Q: What does r2SCAN give for Ba1 Mg1 O2 (space group P3_121) (at a temperature of 600 K)?
A: The a-axis lattice thermal conductivity of a single 100 nm grain is 1.8 W m-1 K-1, the single-grain lattice thermal conductivity κ_l (b axis, 100 nm grain) is 1.8 W m-1 K-1 and the grain-interior phonon thermal conductivity parallel to c at 100 nm grain size is 1.9 W m-1 K-1.

Q: What does r2SCAN give for Sc4Ir7Si6 (space group Im-3m)?
A: The electron-phonon coupling strength is 0.28, the relative contribution of the three lowest phonon branches to λ is 8 %, the superconducting transition temperature is 0.00 K, the T_c (anisotropic) is 0.00 K, the renormalized Sommerfeld coefficient γ_0(1 + λ_ep) is 18 mJ/(K² mol of formula units) and the spin-summed density of states at the Fermi energy is 0.36 per eV per atom.